PBEsol+DMFT at 600 K, paramagnetic predicts that Li₂FeO₃ in Cc, no. 9 (double counting: following, kelvin: 600) has a paramagnetic bandgap E_g calculated with DMFT of 0.3 eV, a maximum persistent local magnetic moment along one axis in the paramagnetic state (DMFT) of 3.8 μB and a largest single-axis instantaneous local moment from dynamical mean-field theory of 3.95 μB.
PBEsol+DMFT at 600 K, paramagnetic gives MoCl₄ in P2/c, no. 13 (double counting: following, kelvin: 600) a paramagnetic bandgap E_g calculated with DMFT of 0.0 eV, a mass enhancement m*/m from DFT+DMFT of 3.8, an electronic specific heat coefficient γ per formula unit from dynamical mean-field theory of 47.7 mJ/(mol K²), a maximum persistent local magnetic moment along one axis in the paramagnetic state (DMFT) of 1.9 μB and a largest single-axis instantaneous local moment from dynamical mean-field theory of 2.29 μB.
PBEsol+DMFT at 600 K, paramagnetic gives YCr(BO₃)₂ in R-3, no. 148 (double counting: following, kelvin: 600) a paramagnetic bandgap E_g calculated with DMFT of 3.3 eV, a maximum persistent local magnetic moment along one axis in the paramagnetic state (DMFT) of 3.0 μB and a largest single-axis instantaneous local moment from dynamical mean-field theory of 3.10 μB.
PBEsol+DMFT at 600 K, paramagnetic predicts that TlFeO₃ in Pnma, no. 62 (double counting: following, kelvin: 600) has a paramagnetic bandgap E_g calculated with DMFT of 0.0 eV, a maximum persistent local magnetic moment along one axis in the paramagnetic state (DMFT) of 4.7 μB and a largest single-axis instantaneous local moment from dynamical mean-field theory of 4.70 μB.
PBEsol+DMFT at 600 K, paramagnetic gives Y₂MnS₄ in Cmc2₁, no. 36 (double counting: following, kelvin: 600) a paramagnetic bandgap E_g calculated with DMFT of 1.2 eV, a maximum persistent local magnetic moment along one axis in the paramagnetic state (DMFT) of 4.8 μB and a largest single-axis instantaneous local moment from dynamical mean-field theory of 4.78 μB.
PBEsol+DMFT at 600 K, paramagnetic gives Ca₂RuO₃I in Cmcm, no. 63 (double counting: following, kelvin: 600) a paramagnetic bandgap E_g calculated with DMFT of 0.0 eV, a maximum persistent local magnetic moment along one axis in the paramagnetic state (DMFT) of 0.9 μB and a largest single-axis instantaneous local moment from dynamical mean-field theory of 1.40 μB.
PBEsol+DMFT at 600 K, paramagnetic predicts that LiTiP2Se6 in C2 (double counting: following, kelvin: 600) has a paramagnetic bandgap E_g calculated with DMFT of 0.0 eV, a maximum persistent local magnetic moment along one axis in the paramagnetic state (DMFT) of 1.0 μB and a largest single-axis instantaneous local moment from dynamical mean-field theory of 1.54 μB.
PBEsol+DMFT at 600 K, paramagnetic predicts that CaLa₂VO₆ in P2₁/c, no. 14 (double counting: following, kelvin: 600) has a paramagnetic bandgap E_g calculated with DMFT of 0.5 eV, a maximum persistent local magnetic moment along one axis in the paramagnetic state (DMFT) of 1.0 μB and a largest single-axis instantaneous local moment from dynamical mean-field theory of 1.53 μB.